Computed values

According to ωB97X-D3(BJ), Ti(OH)3Br + H2O → Ti(OH)4 + HBr (gas-phase protonolysis) has a length of the reacting Ti–Br bond in the first reactant of 2.38 Å, a MBO of the reacting Ti–Br bond in reactant 1 of 0.98, a Ti Hirshfeld charge (first reactant) of 0.61 e, a R_H–O (reacting bond in reactant 2) of 0.96 Å and a Mayer bond index for the H-O bond that reacts in the second reactant of 1.00.